formula & space group & system & method & result \\
\hline
tetragonal K$_{2}$MgGeS$_{4}$ & I-42m & - & G0W0@r²SCAN & theoretical minimum direct gap minus fundamental gap from G0W0, excluding exciton binding 0.00 eV \\
monoclinic Tl$_{2}$Cu$_{2}$O$_{3}$ & C2/m & - & r²SCAN+rVV10 & crystal density 8.40 g/cm³; cohesive energy (E$_{coh}$) 3.79 eV atom⁻¹ \\
orthorhombic Cs$_{2}$K$_{7}$Br$_{9}$ & Amm2 & - & r²SCAN+rVV10 & V/N 41.2 Å^3/atom \\
Ca2CoH5 & I4mm & gap: HSE06, wavelength: 589, thickness: 500 & an independent-particle absorption spectrum (r²SCAN, shifted to HSE06's gap) & theoretical absorption onset relative to the band gap 0.23 eV; variation of the optical absorption onset with polarisation 0.06 eV; linear absorption coefficient at a wavelength of 589 nm 21.61 per μm; theoretical maximum solar cell efficiency for a film 500 nm thick 26.0 %; refractive index at 589 nm 2.62; birefringence value (Δn) at λ = 589 nm 0.471 \\